First-principles data

crystal; space group; system; theory; remark; result
(110) RuAl with 1.0 Br nm⁻² on its terrace; -; etch step *Ru + *Br → RuBr(g) (the Ru is an adatom, and takes Br from the terrace), periodic surface cell, 1.00 nm² in area; r²SCAN+rVV10; "not checked against measurements; r2SCAN+rVV10's magnetism here may be an artefact"; Ea 0.18 eV
an N vacancy with added F near the interface of SiO2 on the polar faces of GaN; -; 5.9 Å into the GaN from interface 2, the N face, (000-1), of GaN against SiO2; HISS; "one site in one model; not checked against measurements"; "passivation reaction energy Er (products minus reactants) using F2 molecules as the reference, with the Fermi level halfway between the GaN band edges -4.58 eV; reaction energy of passivation by HF with 1/2 H2 released (negative if exothermic), EF at mid-gap of GaN -1.54 eV"
Ni2Si; Pnma, No. 62; Cr diffusion via vacancies, substitutional on the Ni site, paired with a Ni vacancy, b < a < c setting; PBEsol on r²SCAN geometries; -; local magnetic moment on Cr in the transition state 1.29 μ_B
La2Hf2O7 in non-crystalline form; -; reaction La-O + NH3 → La-NH2 + H-O of one molecule with one La-O bond, at one 2.41 Å bond picked for a low transition state and for a low product, with the attacked La bonded to 6 O, and the leaving O to 1 Hf and 2 La at angles of 86° and 117° to the bond, in the product; r²SCAN+rVV10; "a learned potential made the glass; other bonds change too"; "La–O distance for the scissile bond (attacked to departing atom) 3.01 Å; distance between the attacked La and the N of the molecule 2.77 Å; interatomic distance between the reacting molecule's N and the migrating H 1.72 Å; distance between the leaving O and the transferred H 0.98 Å"
Si(111), with one OH on each top Si atom; -; ordered monolayer of the silanetriol C18H40O3Si (O-H* + R-Si(OH)3 → O-Si(OH)2R* + H2O, R = octadecyl), 3.91 molecules/nm², 2 per cell; BEEF-vdW on rev-vdW-DF2 geometries; "not checked against measurements; the silanes aren't cross-linked"; monolayer formation energy per molecule from the uncoated substrate and the vapor (negative values favorable) -1.59 eV
CH3CH(CH3)OH adsorbed on Ir(111) with an Cl precoverage of 7.8 nm⁻²; -; slab area 1.03 × 10⁻¹⁴ cm² per cell; rev-vdW-DF2; "the layer rearranges into a higher form than its reference, and a lower one may exist; the search may have missed a lower arrangement of the layer"; "minimum adsorbate–surface O–Ir distance 2.16 Å; intra-adsorbate C–C bond length 1.52 Å; r(C–O) within the adsorbate 1.47 Å"
reaction cyclo[C(CH3)(SiI2)CHCHCHCH]* → cyclo[C(CH3)(SiI)CHCHCHCH]* + I* on Si-terminated HfSi(210) (axes b < c < a); -; -; optB88-vdW//rev-vdW-DF2; "the same calculation in rev-vdW-DF2 missed its lab check; the top lies below the separated reactants or products"; ETS − EIS, with the adsorbed reactant as initial state -0.02 eV
amorphous gallium zinc oxide with an atomic Ga:Zn ratio of 5:1; -; O atom (bonded to 1 Ga and 2 Zn at 1.79 to 1.91 Å), pristine, quenched model 7; LAK on r²SCAN geometries; "such values missed their lab check; a learned potential made the glass"; nuclear quadrupole coupling constant C_Q of ¹⁷O 5.67 MHz
gaseous Zr(OiPr)4; -; name: tetraisopropoxozirconium; G0W0@ωB97X-D3(BJ)//ωB97X-D3(BJ); not checked against measurements; "binding energy of occupied level 1 counted down from the HOMO, degenerate levels counted once 9.6 eV; binding energy of occupied level 2 counted down from the HOMO, degenerate levels counted once 10.1 eV; binding energy of occupied level 3 counted down from the HOMO, degenerate levels counted once 10.3 eV; binding energy of occupied level 4 counted down from the HOMO, degenerate levels counted once 10.7 eV; binding energy of occupied level 5 counted down from the HOMO, degenerate levels counted once 12.6 eV; binding energy of occupied level 6 counted down from the HOMO, degenerate levels counted once 12.8 eV"
(101)-oriented alpha-cristobalite SiO2 with 4.9 Q3 Si-OH surface sites per nm²; -; "band of the O-H stretch of hydrogen-bonded OH bonded to Si (the lower in wavenumber of 2 such; one mode per cell) at the reacting site after the step Ge-O-H* + Hf(NMe2)4 → Ge-O-Hf(NMe2)3* + HNMe2 (earlier: GeCl4 binds at O-H and loses Cl as HCl, then H2O replaces the grafted group's Cl with OH, releasing HCl (three times)), computational cell 1.6 nm² in area"; rev-vdW-DF2; "not checked against measurements; the product may have lower forms"; IR intensity per cell with the field normal to the surface 160 km/mol
pristine GaN(10-10); -; etch step NF3(g) → 3 F (each on 1 Ga) + N (on 1 N), which frees N2, with the surface's Ga-N formed, and Ga-N and Ga-N parted (NF3 breaking its N-F bond), simulation box with 0.99 nm² in-plane area; transition-state theory on r²SCAN+rVV10; not checked against measurements; "log10 of the reaction rate per free site in s⁻¹ from the gas phase at 1 Torr and 600 °C 4.2; log10 of the elementary-step rate constant in s⁻¹ from the adsorbed state at T = 25 °C 11.9"
aqueous cleavage of the Ge-Ge bond of Ge(OGeH3)3-GeH3 (a cluster model of germanium under its native oxide) by F⁻; -; 3 additional explicit water molecules, 1 M etchant, associative mechanism; r²SCAN-D4/SMD//B3LYP-D4; this method missed its lab check; "free energy of the pre-reaction complex with respect to the isolated reactants at 25 °C 27.9 kJ mol⁻¹; Gibbs free energy change at 25 °C from the separated reactants to transition state 1 (Ge-F bond-forming step) 41.2 kJ mol⁻¹; Gibbs energy change from the separated reactants to the first intermediate (adduct) at 25 °C 28.5 kJ mol⁻¹; free energy of intermediate 2, with the bond cleaved and a new group on the centre, relative to the isolated reactants at 25 °C 126.0 kJ mol⁻¹; INT3 free energy at 25 °C referenced to infinitely separated reactants (after bond scission, with a new group on the reaction center) 100.1 kJ mol⁻¹; Gibbs free energy of the fourth transition state (H transfer) relative to the separated reactants at 25 °C 98.2 kJ mol⁻¹"
GeS2 in non-crystalline form; -; one CH4 molecule, at rest in the lowest-energy site of one cell, centered 3.28 Å from the nearest atom of the pristine glass, shortest contact H–S 2.98 Å; r²SCAN+rVV10; a learned potential made the glass; "guest harm. vib. freq. (highest, glass fixed) 3130 1/cm; 2nd highest harmonic eigenfrequency of the guest with the glass immobilised 3120 1/cm; 3rd highest harmonic frequency of the guest (host atoms fixed) 3110 1/cm; ω_harm of the guest (4th highest mode, fixed host) 3000 1/cm; ω_harm of the guest (5th highest mode, fixed host) 1540 1/cm; ω_harm of the guest (6th highest mode, fixed host) 1530 1/cm"
luzonite Ga3AlAs4; -; C_i defect, ordered compound, μi set to the pure elements; hybrid DFT (HSE06); "a lower state may be missing; not checked against measurements"; "defect formation enthalpy with the Fermi energy at midgap 4.83 eV; ground-state defect charge for EF − EV = Eg/2 0.00 e; formation energy E_f of the defect with charge +1 for a Fermi level at the top of the valence band 4.46 eV; formation energy E_f of the defect with charge 0 for a Fermi level at the top of the valence band 4.83 eV; formation energy E_f of the defect with charge -1 for a Fermi level at the top of the valence band 5.87 eV; formation energy E_f of the defect with charge -2 for a Fermi level at the top of the valence band 7.51 eV"
a bilayer of ZrSSe (S-Zr-Se from the bottom) on HfSe2 in AbC AbC stacking; -; sites lettered from the bottom, anions in capitals, strained to a common lattice; r²SCAN+rVV10; not checked against measurements; "d_int (distance between the layers' facing atomic planes) 3.059 Å; change in electrostatic potential from the bottom vacuum to the top vacuum -77.0 mV; interlayer C-mode frequency (rigid-layer approximation) 16.2 1/cm; out-of-plane rigid-layer mode frequency 31.6 1/cm; electron transfer from the bottom layer to the top layer 0.55 ×10¹² cm⁻²"
CF2 on unpassivated IrO2(110); -; molecular adsorbate, areal density 0.83 nm⁻²; rev-vdW-DF2; "the same calculation in r2SCAN+rVV10 missed its lab check; the thin slab distorts; at best metastable, as a reacted form is lower in r2SCAN+rVV10"; adsorption energy E_ads (negative = exothermic) -3.35 eV
cubic ZnTe; -; Sn_Zn defect, net magnetization 0 μB (q = +2), 1 μB (q = +1); hybrid DFT (HSE06); -; "mass-weighted displacement ΔQ between charge states +2 and +1 3.28 amu^½ Å; peak atomic displacement for the +2/+1 charge-state pair 0.12 Å"
InAl3P4; P-43m, No. 215; Ni_i defect, chemically ordered alloy; hybrid DFT (HSE06); "a lower state may be missing; less sure for a partly filled d or f shell; a charge may not be stable; the host's gap may be too narrow; this method missed its lab check"; "double donor level (+1/+2) above Ev 0.02 eV; double donor level (+1/+2) below Ec 2.38 eV"
bixbyite In2O3; -; (V_In–Zr_In) defect complex, net charge -1, electron spin 1/2, host In sites with 6 bonds to O averaging 2.18 Å and 6 averaging 2.19 Å, symmetry close to C1; DD-PBE0 on HSE06 geometries; this charge is never the stable one; "integrated spin density summed over all In sites -0.02 electrons; integrated spin density summed over all O sites 1.02 electrons; integrated spin density summed over all Zr sites 0.00 electrons"
aqueous-phase oxidation of SiH(SiH3)2-SiH3 (a model cluster for silicon) by HO2⁻ at the Si-Si bond; -; 1 further explicit water, etchant at 1 mol/L, multistep oxidation; r²SCAN-D4/SMD//B3LYP-D4; "this method missed its lab check; with so few waters the separated reactants lie too high, so the etchant seems too reactive"; "free energy of the pre-reaction complex with respect to the isolated reactants at 25 °C 27.9 kJ mol⁻¹; ΔG (separated reactants → intermediate, bond uncleaved, T = 25 °C) 0.2 kJ mol⁻¹; ΔG(isolated reactants → TS2) at 25 °C (Si-O forms while Si-Si and O-O break in TS2) 0.9 kJ mol⁻¹; relative Gibbs energy of the post-reaction complex (25 °C, separated reactants as zero) -483.4 kJ mol⁻¹"
Be4(NO3)6O in the solid state; -; molecular crystal, space group Pa-3, 8 formula units per primitive cell; rev-vdW-DF2; -; "ρ 2.084 g cm⁻³; lattice constant 13.931 Å; wavenumber of the softest optical mode at Γ 32 1/cm"
cubic diamond (C); -; (Si_C–B_C) defect complex, charge 0, spin 1/2, about C3v symmetry, nucleus: B with 3 C at 1.54 Å and 1 Si at 1.83 Å, part of the defect and with the most spin; hybrid DFT (HSE06); in a test radical the isotropic part was over 25% off the all-electron value; "principal ¹¹B hyperfine coupling constant of smallest magnitude -5.27 MHz; intermediate-magnitude principal value of the ¹¹B hyperfine tensor -5.27 MHz; ¹¹B principal hyperfine component Azz (largest in magnitude) 80.7 MHz; core-polarization correction to the ¹¹B Fermi-contact hyperfine coupling -38.2 MHz"
reaction Al(N(CH3)2)3* → Al(N(CH3)2)2* + N(CH3)2* on Al/Sc-terminated Al3Sc(111) precovered with 6.9 Cl per nm²; -; slab area 2.03 × 10⁻¹⁴ cm² per cell; harmonic transition-state theory on r²SCAN+rVV10//rev-vdW-DF2; "the same calculation in rev-vdW-DF2 missed its lab check on clean surfaces' barriers; the layer rearranges into a higher form than its reference, and a lower one may exist; may be too fast, as any rise to the separated fragments isn't counted"; "log10 k_fwd (s⁻¹) at 200 °C 6.8; log10 k_fwd (s⁻¹) at 300 °C 7.8; log10 k_fwd (s⁻¹) at 400 °C 8.5"
Pca2₁ ZrO2 with Ca on 6.25% and Ta on 12.5% of the cation sites; -; zero external stress, random alloy modelled by one Zr26Ta4Ca2O64 SQS; hybrid DFT (HSE06); not checked against measurements; theoretical E_gap (counting any defect levels) 5.23 eV